PET-MAD-S 1.6 (machine-learned potential) predicts that Bi substituting for Pt in PtCu3 (Pm-3m) (1 in 8) has a substitution energy of 2.07 eV. SOGGA11 gives P_Se (site 4 of 4) in Pt5SSe4Te5 (P3m1) (on 1 of 12 sublattice sites) (remark: doubtful: it includes the strain energy of another functional's geometry) a substitution energy of -0.25 eV.